interstitial O near the SiO2/GaN interfaces on both polar faces (6.2 Å into the amorphous SiO2 from interface 1, the Ga face, (0001), of GaN against SiO2, bonded to 1 O + 1 Si at charge +1, bonded to 1 Ga + 1 Si at charge -2) was studied in r2SCAN (remark: one site in one model; its depth differs with its charge; the same calculation in HSE06 missed its lab check), where its 0/-1 CTL relative to the GaN VBM equals 0.40 eV and its -1/-2 CTL relative to the GaN VBM equals 2.11 eV.